DFT results

crystal & symmetry & system & method & remark & result & experiment \\
\hline
Sr3PtGa3Ge2 & P31m & neutral vacant germanium site, vs. pure elements, 27 atoms/cell & DFT (PBEsol) & - & formation energy 0.60 eV & - \\
Pd2In3 & P-3m1 & - & r2SCAN meta-GGA & - & lattice constant a 4.553 Å; lattice constant c 5.562 Å & a = 4.52, c = 5.49 Å (D5_13) \\
Mg5LaY2 & I4/mmm & - & r2SCAN meta-GGA & - & lattice constant a 5.335 Å; lattice constant c 15.28 Å & - \\
SrCaSSe & R3m & neutral vacant strontium site, periodic cell with 28 atoms & DFT-LDA & doubtful: the moment doesn't fit the electron count, so bands are partly filled on this k-mesh & calculated widest gap near the Fermi level 2.155 eV; calculated gap between filled and empty levels 0.000 eV & - \\
PtCu3 & R-3m & - & DFT (PBEsol) & - & density of states within about 0.2 eV of the Fermi level 0.356 states/eV per atom & - \\
W3Cu2Al4 & C2/m & - & r2SCAN meta-GGA & - & lattice constant a 9.178 Å; lattice constant b 4.298 Å; lattice constant c 7.900 Å; density 10.18 g/cm³; mean distance to the nearest neighbour 2.510 Å; β of the conventional cell 124.5 ° & - \\
MoCuAl4 & I4/mmm & neutral vacant molybdenum site, vs. pure elements, 24 atoms/cell & DFT-LDA & - & formation energy 3.60 eV & - \\
NiGaO3 & R-3 & - & HSE03 & doubtful & calculated band gap 0.68 eV & - \\
Mo3Ir & Pm-3n & - & OFR2 & - & density of states within about 0.4 eV of the Fermi level 1.117 states/eV per atom & - \\
MgZn3O4(010) surface & P2_1/m & thickness t = 6.0 Å & DFT-LDA & - & electron affinity 4.36 eV & - \\
Ca3ZnN & Pm-3m & - & HSE06 hybrid DFT & - & volume 23.4 Å³/atom & - \\
Hf2TiNbN4 & I-4m2 & neutral vacant hafnium site (site 1 of 2), periodic cell with 32 atoms & HSE06 hybrid DFT & - & density of states within about 0.4 eV of the Fermi level 0.306 states/eV per atom & - \\